Computed values

wurtzite aluminum antimonide, biaxial ε∥ = -0.75%, (0001) plane by HSE06 -> theoretical bandgap energy 1.6 eV; vs expt.: unstrained AlSb (phase not stated): band gap = 1.6 eV (indirect, conduction minimum near X)
V2Tl (space group I4/mmm) by HISS -> theoretical bandgap energy 0.0 eV
Rh2CuAl (space group P4/mmm), on the lattice of Ni2CuAl by PBEsol -> theoretical bandgap energy 0.0 eV
CdNa2Se4Sn (space group I-4) by HSE06 -> theoretical bandgap energy 2.3 eV
gallium antimonide, biaxial ε∥ = +1.6%, (111) plane by HSE06 -> theoretical bandgap energy 0.5 eV; vs expt.: unstrained GaSb (sphalerite, F-43m): band gap = 0.7 eV
Cs4AgI3 (space group Cmmm) by PBEsol -> theoretical bandgap energy 2.2 eV
ordered Hf0.8Zr0.2 (space group I4/m), cell parameters taken from Sc4Zr by r²SCAN+D3(BJ)+SOC -> theoretical bandgap energy 0.0 eV
Ca2GaNi2 (space group C2/m) by PBEsol -> theoretical bandgap energy 0.0 eV
AsAuGe (space group P3m1) by HSE06 -> theoretical bandgap energy 0.0 eV
AsCdSbSr2 (space group Cmc21), under biaxial strain of +1.5% in the (010) plane, other dimensions fixed by TASK -> theoretical bandgap energy 1.3 eV
ZrSnO4 (space group Cmmm) by r²SCAN+D3(BJ)-ATM -> theoretical bandgap energy 2.9 eV
Fe3GaSi2 (space group P6/mmm) by AM05 -> theoretical bandgap energy 0.0 eV